Simulation summary

| Crystal | Space group | Case | measured | Method | Remark | Result |
|---|---|---|---|---|---|---|
| AuAgPd$_2$In$_2$ | P3m1, #156 | +3% biaxial (0001) strain at constant perpendicular cell length | - | TM | - | electronic density of states near the Fermi level (within about 0.2 eV) 0.399 states/eV per atom |
| rhombohedral bismuth ferrite | R3c, #161 | applied [0001]–[11-20] shear of +5.4% | BiFeO3 (perovskite): saturation moment per atom = 0.01 μB (in a saturating field, 5 K, weak ferromagnetism of canted antiferromagnet, epitaxial film, SQUID magnetometry) | LC-ωPBE | - | magnetization M 0.0 Bohr magnetons per atom |
| Ba$_4$MgZn$_3$Ge$_4$ | Imm2, #44 | - | - | PBEsol | - | calculated bandgap 0.0 eV |
| TaSn2S6 | R-3 | - | - | r2SCAN+D3(BJ) | - | volume per atom 23 Å³/atom |
| RaSr$_2$Pb$_6$As$_6$ | P-31m, #162 | - | - | MS0 | - | electron band mass 0.33 m₀ |
| barium aluminum niobate | Fm-3m, #225 | - | - | MGGAC | doubtful | harmonic mean of the directional hole effective masses 1.232 m₀ |
| Li$_2$ZnBr$_2$I$_2$ | P1, #1 | +1% [010] uniaxial strain | - | PBEsol | - | electron band mass 0.36 m₀ |
| Mg$_3$Pt$_2$Ga$_4$ | C2/m, #12 | - | - | TPSS | doubtful: it includes the strain energy of another functional's geometry | enthalpy of formation -0.5 eV atom⁻¹ |
| W$_3$Ta$_2$MoAl$_2$ | Pm, #6 | - | - | PET-OMat-S (machine-learned potential) | - | volume per atom 16 Å³/atom |
| C$_{12}$H$_{16}$CdN$_2$Se$_8$ | C2/m, #12 | - | - | PBEsol+D3 | - | electron band mass 1.30 m₀ |
| WRu2Pt | Amm2 | -3% biaxial strain in the (001) plane, other dimensions held | - | revTPSS | - | electronic density of states near the Fermi level (within about 0.2 eV) 0.711 states/eV per atom; strain energy per atom 65.45 meV/atom; mean biaxial stress (tension positive) -26.51 GPa |
| TiRuNiSi$_3$ | R3m, #160 | keeping the WRuNiSi$_3$ lattice | - | r2SCAN | - | mean nearest-neighbour (NN) spacing 2.378 Å; mean distance between the titanium site and the 10 closest atoms 2.642 Å |